Computed values

At the DFT-HSE06 level, an O vacancy with added F near the interface of monoclinic HfO2(001) on amorphous SiO2 (0.5 Å into the monoclinic HfO2 from interface 2) (remark: one site in one model; a metastable level; this method missed its lab check) shows a transition level above valence band of monoclinic HfO2 (+1/0) of 4.10 eV.